tetragonal SrTiO3 (I4/mcm), Mo on Ti's site, net spin 0 μB at charge +2 and 1 μB at charge +1
functional: HSE06
remark: depends on the cell's size; may include a distortion of the host itself
total mass-weighted distortion ΔQ (+2/+1): 1.70 amu^½ Å
maximum displacement of any atom between the q = +2 and q = +1 geometries: 0.09 Å

zinc blende SiC, substitutional silver impurity at the silicon site, net spin 2 μB at charge +1 and 3 μB at charge 0
functional: DD-r²SCAN
total mass-weighted distortion ΔQ (+1/0): 0.56 amu^½ Å
maximum displacement of any atom between the q = +1 and q = 0 geometries: 0.04 Å

wurtzite BeO, vacant oxygen site, net spin 1 μB at charge +1 and 0 μB at charge 0
functional: DD-r²SCAN
total mass-weighted distortion ΔQ (+1/0): 1.44 amu^½ Å
maximum displacement of any atom between the q = +1 and q = 0 geometries: 0.27 Å

monoclinic HfO2 (P21/c), C on O's site next to a vacancy of O, on the O site with 3 Hf neighbours at a mean 2.08 Å and the O site with 3 Hf neighbours at a mean 2.08 Å, net spin 1 μB at charge +3 and 0 μB at charge +2, in a metastable form at charge +2
functional: HSE06
remark: it has rearranged away from the named sites; one charge is never the lowest (negative U)
total mass-weighted distortion ΔQ (+3/+2): 3.72 amu^½ Å
maximum displacement of any atom between the q = +3 and q = +2 geometries: 0.21 Å

α-quartz SiO₂, interstitial copper paired with a substitutional carbon impurity at the oxygen site, net spin 0 μB at charge +3 and 1 μB at charge +2, in a metastable form at charge +2
functional: HSE06
remark: the same atoms are lower as another defect; the pair isn't bound at some charges; an unsure charge correction
total mass-weighted distortion ΔQ (+3/+2): 7.02 amu^½ Å
maximum displacement of any atom between the q = +3 and q = +2 geometries: 0.81 Å

β-Ga₂O₃, vacant gallium site paired with a substitutional magnesium impurity at the gallium site, on the Ga site with 4 O neighbours at a mean 1.84 Å and the Ga site with 6 O neighbours at a mean 2.00 Å, net spin 2 μB at charge -2 and 1 μB at charge -3, in a metastable form at charge -3
functional: HISS
remark: the pair isn't bound at some charges; its two charges lie on unlike sites
total mass-weighted distortion ΔQ (-2/-3): 2.49 amu^½ Å
maximum displacement of any atom between the q = -2 and q = -3 geometries: 0.18 Å

zinc blende GaP, substitutional osmium impurity at the gallium site, net spin 1 μB at charge 0 and 2 μB at charge -1
functional: HSE06
remark: the spin is unsure
total mass-weighted distortion ΔQ (0/-1): 2.16 amu^½ Å
maximum displacement of any atom between the q = 0 and q = -1 geometries: 0.10 Å

hexagonal GaN, interstitial hydrogen paired with a substitutional sulfur impurity at the nitrogen site, net spin 0 μB at charge +2 and 1 μB at charge +1
functional: HSE06
remark: one charge is never the lowest (negative U); the pair isn't bound at some charges
total mass-weighted distortion ΔQ (+2/+1): 2.58 amu^½ Å
maximum displacement of any atom between the q = +2 and q = +1 geometries: 0.37 Å